Computed values

| Formula | Space group | System | Functional | Remark | Formation energy from the elements [eV/atom] |
|---|---|---|---|---|---|
| C1 N1 Nb1 Ta1 | R3m, rhombohedral | - | r2SCAN | - | -0.97 |
| N4 Nb3 Ta1 | R-3m, rhombohedral | - | WC | doubtful: it includes the strain energy of another functional's geometry | -1.15 |
| Nb3 O8 Zr1 | Pmm2, orthorhombic | - | PBEsol | doubtful: it includes the strain energy of another functional's geometry | -2.68 |
| Cd1 O7 V2 Zn1 | C2/m, monoclinic | ordered C2 structure with 67% unlike-atom pairs | WC | doubtful: it includes the strain energy of another functional's geometry | -1.97 |